DFT results

formula & system & functional & remark & total electron-impact ionization cross section at 200 eV [Å²] & total electron-impact ionization cross section at 500 eV [Å²] & total electron-impact ionization cross section at 1000 eV [Å²] \\
\hline
gaseous RuO3F2 & name: difluorotrioxoruthenium & binary-encounter-Bethe (BEB) theory on Hartree-Fock orbitals with an ωB97M-V threshold & not checked against measurements; its ionization threshold is unsure; Hartree-Fock's electronic state may differ from DFT's; spin-contaminated & 7.91 & 5.30 & 3.39 \\
gaseous SeOF3 & name: trifluorooxoselenium & binary-encounter-Bethe (BEB) theory on Hartree-Fock orbitals with an ωB97M-V threshold & not checked against measurements & 6.10 & 4.04 & 2.57 \\
gaseous TiOF2 & name: difluorooxotitanium & binary-encounter-Bethe (BEB) theory on Hartree-Fock orbitals with an ωB97M-V threshold & not checked against measurements; its ionization threshold is unsure; Hartree-Fock's electronic state may differ from DFT's & 5.62 & 3.72 & 2.37 \\